## SF⁺ → S⁺ + F in the gas phase
ωB97M-V//ωB97X-D3(BJ) results
remark: not checked against measurements
ΔE of dissociation at 0 K: 3.98 eV